Calculated properties

Calculations on Bi substituting for Ge in Sc2Ge (P4/nmm) (1 in 8) with SOGGA yield a substitutional energy of 0.35 eV.
With SevenNet-l3i5 (machine-learned potential), we obtain for zinc replacing silver in K2AgSb (Cmcm) (1 out of 8) a substitutional energy of 0.11 eV.
With r²SCAN, we obtain for S substituting for Se in AgAlSe2O8 (C2/m) (1 in 8) a substitutional energy of -3.22 eV.
With LDA, we obtain for germanium replacing gallium in Ti4GaSn (P-6m2) (1 out of 6) (remark: doubtful: it includes the strain energy of another functional's geometry) a substitutional energy of -0.42 eV.
With MS-PBEl, we obtain for niobium replacing hafnium in VHf2TaC4 (R-3m) (1 out of 8) (remark: doubtful: it includes the strain energy of another functional's geometry) a substitutional energy of 0.88 eV.
With SevenNet-0 (machine-learned potential), we obtain for Te substituting for Al in rhombohedral BiAlO3 (R3c) (1 in 8) a substitutional energy of 7.68 eV.
Calculations on iron replacing cobalt (12-fold site) in GdCo9Si2 (I4_1/amd) (1 out of 18) with SevenNet-0 (machine-learned potential) yield a substitutional energy of -0.09 eV.
Calculations on chlorine replacing sulfur (site 1 of 3) in Zn2SSe (Pm) (1 out of 6) with GGA-PBEsol yield a substitutional energy of 1.55 eV.
With r²SCAN+SOC, we obtain for Sn substituting for Al (site 1 of 6) in RhCu3Al6 (P3m1) (1 in 18) a substitutional energy of 1.02 eV.
With r²SCAN+rVV10+SOC, we obtain for arsenic replacing silicon (site 4 of 4) in CoPd3Si4 (Pm) (1 out of 16) (remark: doubtful: it includes the strain energy of another functional's geometry) a substitutional energy of 0.62 eV.
With LDA, we obtain for germanium replacing tin in stannite-type Cu2CoSnSe4 (1 out of 4) a substitutional energy of 0.24 eV.
With r²SCAN, we obtain for sulfur replacing selenium (next to 4 Cr) in MgCr5Se8 (I-4m2) (1 out of 16) a substitutional energy of -0.27 eV.
Calculations on molybdenum replacing platinum in Cr3Si-type Ti3Pt (1 out of 8) with r²SCAN+SOC yield a substitutional energy of 3.15 eV.
Calculations on hafnium replacing zirconium (site 2 of 2) in Zr4GaN2S (P-6m2) (1 out of 16) with r²SCAN yield a substitutional energy of 0.12 eV.
With r²SCAN, we obtain for selenium replacing antimony (site 2 of 5) in In4Ga4As3Sb5 (Pmm2) (1 out of 10) (remark: doubtful) a substitutional energy of -0.23 eV.
With LDA, we obtain for Sr substituting for Ca in CaCuSb (P63/mmc) (1 in 8) a substitutional energy of -0.01 eV.